Computed values

According to HSE06, interstitial titanium close to the interface of SiO2 with the (001) face of silicon (model 2) (1.0 Å into the Si from interface 1, bonded to 3 O + 1 Si at charge +2, bonded to 3 O + 1 Si at charge -1) (remark: one site in one model; a metastable level; includes rebonding) has a vertical level above valence band of Si (charge 0 to -1) of 1.20 eV, a relaxation energy after the vertical transition (charge 0 to -1) of 0.46 eV, a vertical level above valence band of Si (charge -1 to 0) of 0.69 eV, a relaxation energy after the vertical transition (charge -1 to 0) of 0.05 eV and a mass-weighted displacement ΔQ between the charge states (0/-1) of 10.1 amu^½ Å.